Computed values

Crystal, Method, Remark, Hopping rate per path in the easiest direction at 100 °C [s⁻¹], Hopping rate per path in the easiest direction at 250 °C [s⁻¹], Hopping rate per path in the easiest direction at 400 °C [s⁻¹]
isolated cobalt adatom on the (111) surface of gold subjected to 1.5% tensile biaxial strain, transition-state theory on RPBE with r2SCAN+rVV10's prefactor, "not checked against measurements; only a scale, as the barrier is under 3 kT", 2.7e+11, 5.4e+11, 8e+11